DFT results

With HSE06, we obtain for Sn3Ge5 (Cm) (remark: doubtful: it includes the strain energy of another functional's geometry) an energy of mixing from Ge and Sn in the P63/mmc structure of 48.49 meV/atom.